Calculated properties

methylated a-SiO2 representing SiOCH, with surface densities of 2.8 nm⁻² for Si-CH3 and 1.4 nm⁻² for OH, reaction BuCCH → C6H9* + H* (by C-H scission, opening one of the surface's Si-O bonds; BuCCH = 1-hexyne), 1.45 nm² supercell, gas pressure 10 Pa / transition-state theory on rev-vdW-DF2//r²SCAN+rVV10 (remark: this method missed its lab check on sticking probabilities; one patch of a glass that a learned potential made; the product can fall back, so it assumes a further step that takes 1 s; the slab may have a lower form; with estimated vibrations) / log10 of the site-normalized net reaction rate in s⁻¹ at 150 °C, with competing channels neglected -19.8 / log10 of the site-normalized net reaction rate in s⁻¹ at 250 °C, with competing channels neglected -16.2 / log10 of the site-normalized net reaction rate in s⁻¹ at 350 °C, with competing channels neglected -13.8 / log10 of the site-normalized net reaction rate in s⁻¹ at 450 °C, with competing channels neglected -13.2